At the r2SCAN+rVV10 level, L10 GaMn shows a shear modulus of 70 GPa and a Young's modulus of 173 GPa. According to r2SCAN, the (103) surface of DyFe5B2 in Immm has a work function of 4.3 eV. At the PBEsol level, Zr$_{3}$InN$_{2}$ in P6$_{3}$/mmc shows a logarithmic mean energy of the phonons that couple of 27.3 meV, a London penetration depth without defects of 99 nm, a coherence length without defects of 37 nm, a spread of the superconducting gap over the Fermi surface of 62 % and a product of λ and the phonons' mean square energy of 908 meV². According to r2SCAN, Cu$_{3}$AsS$_{4}$ in I-42m has a density of 4.51 g/cm³, an energy above competing phases of 22 meV/atom, a cohesive energy of 3.57 eV/atom and a states at Fermi level of 0.04 per eV per atom. In the lab, it shows a density of 4.4 g/cm³ (luzonite, specific gravity of mineral). At the r2SCAN level, the antifluorite Rb$_{2}$S(111) surface in Fm-3m shows a surface energy of 0.2 J/m2. According to isotropic Eliashberg theory in r2SCAN, AlTi$_{2}$C MAX phase in P6$_{3}$/mmc has a superconducting temperature by isotropic Eliashberg theory in r2SCAN, with any correction for spin-orbit coupling of 0.0 K. At the r2SCAN+U level, VAuO$_{4}$ in P-1 shows a volume of 12 Å³/atom. At the HSE06 level, Ru$_{2}$BaO$_{6}$ in P-31m shows a free path beyond which half of the heat is carried at 300 K by the Boltzmann equation in HSE06 of 17.8 nm and a share of the heat-carrying phonons' scattering that is by four-phonon collisions at 300 K by the Boltzmann equation in HSE06 of 9.0 %.